zinc-blende cadmium(II) telluride (space group F$\bar{4}$3m, No. 216), Ge$_\text{Cd}$ center, charge 0, atom: Cd with 4 Te at 2.84 Å, 4.7 Å from the defect by HSE06 ΔSCF on r2SCAN geometries (remark: such values missed their lab check, which had only other elements) -> core-level Cd 3d binding-energy shift (relative to the perfect crystal) 0.00 eV
cubic indium monophosphide (space group F$\bar{4}$3m, No. 216), Cd$_\text{In}$–Se$_\text{P}$, charge 0, atom: Cd with 3 P at 2.52 Å and 1 Se at 2.77 Å, part of the defect by r2SCAN ΔSCF (remark: such values missed their lab check, which had only other elements; one k-point can split like atoms by about 0.3 eV) -> core-level Cd 3d binding-energy shift (relative to Cd on In's site at charge -1) 0.50 eV, initial-state part of the Cd 3d shift (relative to Cd on In's site at charge -1) 0.43 eV, final-state (screening) part of the Cd 3d shift (relative to Cd on In's site at charge -1) 0.07 eV